{"compound": "ordered WS0.5Se1.5", "space_group": "P3m1", "method": "DFT-LDA", "V/N [Å³ per atom]": 18.8}
{"compound": "CoFe", "space_group": "C2/m", "method": "DFT-LDA", "total magnetic moment per atom [μ_B/atom]": 2.24, "experiment": "CoFe (Pm-3m): saturation moment per atom 2.42 μB (ordered alloy)"}
{"compound": "MnFe4Co3", "space_group": "Cmm2", "system": "biaxially strained by -0.75% in the (001) plane", "method": "MEAM (force field)", "V/N [Å³ per atom]": 11.4}
{"compound": "gamma-CuBr", "space_group": "F-43m", "system": "biaxially strained by +1% in the (001) plane", "method": "rev-vdW-DF2", "min. optical phonon freq. at Γ (imag. as negative) [cm⁻¹]": 126.8}
{"compound": "In3GaTeSe3", "space_group": "Cm", "system": "+1% uniaxial strain along [001]", "method": "PBE+D3(BJ)", "calculated VBM–CBM gap [eV]": 0.24}
{"compound": "InGa5P6", "space_group": "Cm", "method": "r2SCAN+D3(BJ)-ATM", "calculated VBM–CBM gap [eV]": 1.75}
{"compound": "ZnTiH6", "space_group": "Imma", "method": "PET-OMat-S (machine-learned potential)", "remark": "doubtful: it relaxed to a cell whose proportions differ from the given one's by over 8%", "shear modulus (VRH average) [GPa]": 13.01, "isotropic Young's modulus in the Voigt–Reuss–Hill (VRH) scheme [GPa]": 34.62, "polycrystalline Poisson's ratio ν (Hill average)": 0.330, "polycrystalline longitudinal sound velocity [km s⁻¹]": 4.365, "vt (polycrystal) [km s⁻¹]": 2.197, "θD^el [K]": 350.2}
{"compound": "BiAs3Se3Te3", "system": "sheet, on the lattice of BiSb3Se3Te3", "method": "DFT (PBEsol)", "remark": "doubtful: the gap is so narrow that the bands may be inverted", "conduction-band effective mass [m₀]": 0.09}
{"compound": "ScGaO3", "space_group": "R3c", "method": "DFT (PBE)", "calculated VBM–CBM gap [eV]": 3.63}
{"compound": "Ga2SeTe2", "system": "2D form", "method": "DFT (PBE)", "avg. NN distance rNN [Å]": 2.750, "vertical distance between the top and bottom atoms [Å]": 6.536, "lattice parameter along the a axis [Å]": 3.885, "mean bond length between the Ga site and its 6 nearest neighbours [Å]": 2.776}
{"compound": "Hf2SSe2Te", "system": "2D form, biaxial in-plane strain ε = +0.8%", "method": "DFT (PBEsol)", "E_vac − EF [eV]": 5.00}
{"compound": "IrPtNi2Si4", "space_group": "Pm", "system": "-2.4% biaxial strain in the (100) plane", "method": "MACE-MPA-0 (machine-learned potential)", "strain energy per atom [meV atom⁻¹]": 14.28, "mean biaxial stress (tension positive) [GPa]": -7.229}
{"compound": "InGa2AlS6", "space_group": "R3", "method": "DFT (PBE)", "reciprocal of the direction-averaged inverse hole effective mass [m₀]": 0.637}
{"compound": "CoAg", "space_group": "P-3m1", "system": "constrained to the CoCu lattice", "method": "LAK", "total magnetic moment per atom [μ_B/atom]": 0.84}
{"compound": "chalcopyrite AgInSe2", "system": "biaxially strained by +1% in the (001) plane", "method": "DFT-LDA", "min. optical phonon freq. at Γ (imag. as negative) [cm⁻¹]": 27.97}
{"compound": "L12 Nb3Si", "method": "DFT (PBEsol)", "DOS within ~0.2 eV of EF [states/eV per atom]": 0.986, "mean Fermi velocity ⟨vF⟩ [10⁵ m/s]": 3.035}